crystal	system	method	breaking Ti–F bond length [Å]	MBO(Ti–F) for the breaking bond	breaking H–O bond length [Å]	MBO(H–O) for the breaking bond	length of the developing titanium–oxygen bond [Å]	Mayer's bond order for the nascent titanium-oxygen bond
the transition state of the gas-phase protolysis Ti(CH3O)2F2 + CH3OH → Ti(CH3O)3F + HF	singlet path	ωB97X-D3(BJ)	2.25	0.36	1.24	0.40	1.95	0.63